Simulation summary

r²SCAN on a learned potential's geometries predicts that a single Ar atom inserted into amorphous Ru50Ta50 (mean of the per-cell values) (remark: a learned potential made the glass; too high, as those sites weren't relaxed in DFT) has a median site energy of the other sites relative to the most stable site of 2.55 eV.
r²SCAN on a learned potential's geometries predicts that an extra O atom in amorphous Ta50Si20N30 (mean over cells) (remark: a learned potential made the glass; too high, as those sites weren't relaxed in DFT) has a median site energy of the other sites relative to the most stable site of 2.30 eV.